Computed values

With r2SCAN, we obtain for AlSiCN in Pmn2_1 a volume of 10 Å³/atom.